Computed values

1. aminated m-HfO2(001) (3.8 μ-NH2 nm⁻², 3.8 μ-OH nm⁻²), surface Hf atom (bonded to 5 O and N, and to O of the adsorbate; 1.1 Å below the adsorbate-free surface's top heavy atom) beside intact adsorbed hexafluoroacetylacetone (enol), coverage 0.95 per nm²: HSE06 ΔSCF on r2SCAN+rVV10 geometries (remark: its lab check passed, but had no case like this; the surface is metastable, as it has a lower form; its calibration, in a metal, may not carry over; at best metastable, as a reacted form is lower; a bond of the surface opens; less sure for a transition metal in a compound) binding energy Eb of the hafnium 4f7/2 level with respect to the vacuum level of the surface without adsorbates (calibrated to one measured line) 20.67 eV
2. bare Co(0001), surface Co atom (bonded to 9 Co, and to Hf of the adsorbate; 0.2 Å below the adsorbate-free surface's top heavy atom) beside intact adsorbed HfBr4, coverage 1.19 per nm²: RPBE ΔSCF on r2SCAN+rVV10 geometries (remark: its lab check passed, but had no case like this; its calibration, in a metal, may not carry over; about the mean of a spin-split line) Co 2p3/2 core-level binding energy relative to EF (calibrated against one experimental peak) 778.40 eV
3. a-GaZnO (Ga:Zn = 1:1), O atom (bonded to 1 Ga and 2 Zn; 3.95 Å from the defect) at an O vacancy (charge 0; the missing O was bonded to 3 Ga; nearest metals Ga at 1.6 Å, Ga at 1.7 Å, Ga at 2.4 Å, Zn at 3.0 Å and Zn at 3.4 Å): DFT (r2SCAN) (remark: such values missed their lab check; a learned potential made the glass) ¹⁷O QCC (C_Q) 4.79 MHz, electric field gradient asymmetry parameter 0.05
4. amorphous oxide with a metal composition of In:Ga:Zn = 3:2:1, O atom (bonded to 1 In, 1 Ga and 1 Zn; 3.99 Å from the defect) at interstitial H (charge +1; as a hydroxyl; nearest metals Zn at 2.4 Å, In at 2.5 Å, Zn at 2.5 Å, Ga at 2.6 Å and Zn at 2.7 Å): HSE06 on r2SCAN geometries (remark: such values missed their lab check; a learned potential made the glass) ¹⁷O QCC (C_Q) 5.66 MHz
5. step in which adsorbed Pt(CH3)2(CO)2 and adsorbed H react to give adsorbed Pt(CH3)(CO)2 and adsorbed CH4 on Pt(111): RPBE//rev-vdW-DF2 activation energy relative to the separately adsorbed reactants 0.86 eV
6. ZrSi2 (Cmcm), Mn diffusion by exchange with a vacancy, on Zr's site, paired with a vacancy of Zr, axes c < a < b: optB86b-vdW on r2SCAN geometries (remark: the same calculation in r2SCAN missed its lab check) activation energy for diffusion with a frozen-in vacancy concentration 3.68 eV
7. a shorted capacitor of tetragonal (P4mm) PbZr0.5Ti0.5O3 (001) between Pd(001) electrodes, 16 cation planes thick, ending in (Zr,Ti)O2 below and PbO above, ordered alloy, fcc Pd strained to fit the film, single domain, polarized away from the top interface: PBEsol on r2SCAN+rVV10 geometries (remark: not checked against measurements; an interface reacted) out-of-plane E-field in the film (negative if depolarizing) -3.7 MV/cm
8. α-cristobalite SiO2(101) surface with 4.9 NH2/nm², band of the symmetric N-H stretch of weakly hydrogen-bonded NH2 bonded to Hf and Si (one mode per cell) at the reacting site after the step N-H* + HfCl4 → N-HfCl3* + HCl, 1.6 nm² cell: rev-vdW-DF2 (remark: not checked against measurements; one of several forms of this termination; the product may have lower forms) infrared intensity I⊥ (per cell, field perpendicular to the surface plane) 0.3 km/mol
9. hydroxylated wurtzite ZnO(0001) surface with 5.6 OH per nm² in bridge sites, N atom (bonded to 2 C and Si, and to Zn of the surface; one of 2 alike) of intact adsorbed SiMe2(NMe2)2, coverage 0.92 per nm²: r2SCAN+rVV10 (remark: the slab has an unscreened polarization field; a bond of the surface opens) length of the shortest nitrogen–carbon bond 1.47 Å, d_max(N–C) 1.48 Å, length of the N–Si bond 1.88 Å, interatomic distance of the N-Zn bond (adsorbate to substrate) 2.11 Å, vertical distance above the highest heavy atom of the adsorbate-free surface 0.9 Å
10. gaseous VI4, name: vanadium tetraiodide: G0W0@ωB97X-D3(BJ)//ωB97X-D3(BJ) (remark: not checked against measurements) ionization energy of occupied level 1, counted from the highest, degenerate levels grouped 8.8 eV, ionization energy of occupied level 2, counted from the highest, degenerate levels grouped 9.5 eV, ionization energy of occupied level 3, counted from the highest, degenerate levels grouped 10.7 eV, ionization energy of occupied level 4, counted from the highest, degenerate levels grouped 10.7 eV, ionization energy of occupied level 5, counted from the highest, degenerate levels grouped 10.8 eV, ionization energy of occupied level 6, counted from the highest, degenerate levels grouped 11.0 eV
11. Ge dangling bond backed by Si_2Ge, with added F, in the interface region of SiO2 on a strain-relaxed Si0.5Ge0.5(001) substrate, 0.6 Å into the Si0.5Ge0.5 from interface 2: DFT (r2SCAN) (remark: one site in one model; shallow levels aren't counted; a lower structure may be missing) stable charge from the valence band maximum to the conduction band minimum of Si0.5Ge0.5 0.00 e
12. S(O)2(OH)(OOH) + SiH(OH)2(SiH3) → H2SO4 + SiH(OH)2(OSiH3) (in water), undissociated molecules at 1 mol/L in pure water, no explicit solvent: DLPNO-CCSD(T)/CBS//B3LYP-D4 plus ωB97M-V/SMD solvation (remark: checked against only a few measurements) Gibbs free energy of reaction at 25 °C -579.2 kJ/mol